- 3C-SiC in F-43m, Ag on Si's site, 3C polytype, charge +1, spin 1, about C3v symmetry, nucleus: Si with 4 C at 1.88 to 1.89 Å, 1.88 Å from the atom with the most spin, mean of 3 alike: HSE06 (remark: the isotropic part lacks core polarization) principal ²⁹Si hyperfine value (smallest in size) 9.96 MHz, principal ²⁹Si hyperfine value (middle in size) 10.0 MHz, principal ²⁹Si hyperfine value (largest in size) 10.4 MHz